First-principles data

When Zn4InGaO7 in P63/mmc (+1.2% biaxial strain in the (0001) plane) is calculated with r2SCAN, the volume per atom is 11.9 A^3/atom.